| formula | space group | case | functional | remark | result |
|---|---|---|---|---|---|
| Li$_2$CaAu$_3$ | P6$_3$/mmc | - | DFT (r2SCAN) | - | atomic volume 18.7 Å3/atom |
| Sc2TiO5 | Cmc21 | - | r2SCAN+U | - | shear modulus 72 GPa; elastic modulus (E) 189 GPa |
| Mn$_5$Co$_3$ | Im$\bar{3}$m | - | DFT (r2SCAN) | - | net magnetic moment μ 1.75 μB per atom |
| Ba4As2I | R-3m | - | r2SCAN+rVV10 | - | atomic volume 46.2 Å3/atom |
| SrPbO$_3$ | Pnma | - | r2SCAN+rVV10 | - | elongation of the crystal's equilibrium form 1.28; Wulff shape flatness 1.101; Wulff-shape surface energy Σγ_hkl A$_{hkl}$/ΣA_hkl 0.91 J/m2; E$_{form}$ (5 nm NP) -1.791 eV per atom; sphericity of the Wulff shape 0.93 |
| Li$_2$BaSnS$_4$ | I$\bar{4}$2m | (100) face | DFT (r2SCAN) | - | VBM depth below vacuum 6.52 eV |
| Sr3Er2O5Br2 | I4/mmm | - | DFT (r2SCAN) | - | crystal density 5.97 g/cc; ΔE vs. competing phases 74 meV atom⁻¹ |
| CdIn$_2$SeS$_3$ | Imm2 | (001) face | DFT (r2SCAN) | may be polar | E$_{surf}$ 0.57 J/m2 |
| Sr$_4$Mg$_3$CdCo$_4$(PO$_4$)$_8$ | P1 | - | r2SCAN+U | - | crystal density 4.11 g/cc; ΔE vs. competing phases 6 meV atom⁻¹ |
| Y$_2$ScCu$_4$Ge$_4$ | Immm | - | DFT (r2SCAN) | - | shear modulus 74 GPa; elastic modulus (E) 181 GPa |
| Ca$_2$Pt$_3$Si | R$\bar{3}$m | - | DFT (r2SCAN) | - | B$_0$ 136 GPa |
| Ti$_2$Mn$_4$Al$_3$ | P$\bar{3}$m1 | (01$\bar{1}$1) face | DFT (r2SCAN) | - | E$_{surf}$ 1.84 J/m2 |
| In$_2$Zr$_3$Te$_6$ | C2/m | - | hybrid DFT (HSE06) | - | calculated bandgap 0.00 eV |
| Ta$_2$Te$_3$ | C2/m | (20$\bar{1}$) face | r2SCAN+D4 | - | work function Φ 4.78 eV |
| Pt$_4$Ag | I4/m | (121) face | DFT (r2SCAN) | - | E$_{surf}$ 1.51 J/m2 |
| Nb$_4$GaC$_2$ | P6$_3$/mmc | - | DFT (PBEsol) | - | B$_0$ 212 GPa |